When Nb on Hf's site next to interstitial N in monoclinic HfO2 in P21/c (in its lowest form at each charge) is calculated with DD-r²SCAN (remark: the pair may not be bound; the supercell may bias an open shell's anisotropy; not checked against measurements), the lowest diagonal component of the elastic dipole tensor in its principal axes, for charge state +3 and a Fermi level at the valence band edge (positive if it swells the crystal) is -4.7 eV, the elastic dipole tensor, middle principal component, q = +3, EF at VBM, positive if the defect expands the lattice is 3.7 eV and the maximum principal elastic dipole, charge +3, EF − E_VBM = 0 (positive for expansion) is 8.5 eV.